Calculated properties

WC predicts that Na3LaAc2Te6 (space group C2/m) (remark: doubtful: it includes the strain energy of another functional's geometry) has a mixing energy relative to NaAcTe₂ and NaLaTe₂ in the R3̄m structure of 1.709 meV atom⁻¹.